Task: estimate the SevenNet-l3i5 (machine-learned potential) result for Cu<sub>4</sub>CdZnO<sub>6</sub> in Pmm2, No. 25 (remark: without LO-TO splitting).
Answer: top optical phonon 522 cm-1

Task: estimate the PBEsol result for BiTaNa<sub>2</sub>O<sub>6</sub> in R3, No. 146 (+0.8% biaxial strain parallel to (10-10)).
Answer: energy relative to the unstrained cell 1.199 meV/atom and mean in-plane stress, positive in tension 1.905 GPa

Q: What does PBEsol give for ScAg<sub>2</sub>NaCl<sub>6</sub> in R-3, No. 148?
A: The elastic Debye temperature is 201.8 K.

Q: What does r2SCAN give for Pd<sub>2</sub>PtIn in P4/mmm, No. 123?
A: The volume is 16 Å³/atom.

Q: What does SevenNet-0 (machine-learned potential) give for magnesium nitride in P6<sub>3</sub>/mmc, No. 194 (-2.25% biaxial strain parallel to (0001)) (remark: without LO-TO splitting)?
A: The top optical phonon is 680 cm-1.

Q: What does HSE06 give for Zn<sub>4</sub>HgSe<sub>4</sub>Te in Imm2, No. 44?
A: The calculated band gap is 1.1 eV.

Q: What does HSE06 give for ReHfS<sub>2</sub>Te<sub>2</sub> in P3m1, No. 156?
A: The density of states within about 0.2 eV of the Fermi level is 0.330 states/eV per atom.

Task: estimate the MACE-MPA-0+D3(BJ) (machine-learned potential) result for ScSb<sub>3</sub>STe<sub>5</sub> in Pm, No. 6 (remark: without LO-TO splitting).
Answer: top optical phonon 218 cm-1

Task: estimate the PBEsol result for MnSr<sub>2</sub>O<sub>2</sub>Cl<sub>2</sub> in I4/mmm, No. 139.
Answer: bulk modulus 55 GPa

Task: estimate the r2SCAN result for ZrSi2 in P21/m.
Answer: density of states within about 0.4 eV of the Fermi level 0.268 states/eV per atom

Task: estimate the Stillinger-Weber (force field) result for ordered Cd<sub>0.8</sub>Hg<sub>0.2</sub>Te in R3m, No. 160.
Answer: lowest optical phonon at the zone centre (negative if imaginary) 26.90 cm⁻¹

Q: What does MS0 give for Ti4IrZn in P4/mmm?
A: The energy of formation is -0.5 eV/atom.